{"formula": "C₆H₁₂Cl₄Hg₂N₄", "sg": "Fddd", "xc": "r²SCAN+rVV10", "number of electrons in occupied 1s states per H atom": 0.7, "H 1s-band center vs. VBM (occupied states) [eV]": -5.53, "number of electrons in occupied 3p states per Cl atom": 5.6, "Cl 3p-band center vs. VBM (occupied states) [eV]": -1.95}
{"formula": "Ba₂CaNpS₆", "sg": "P2₁/c", "xc": "r²SCAN+rVV10", "number of electrons in occupied 5p states per Ba atom": 6.0, "Ba 5p-band center vs. VBM (occupied states) [eV]": -11.80, "number of electrons in occupied 6d states per Np atom": 2.9, "number of electrons in occupied 5f states per Np atom": 3.9, "Np 5f-band center vs. VBM (occupied states) [eV]": -1.02, "number of electrons in occupied 3p states per S atom": 4.8}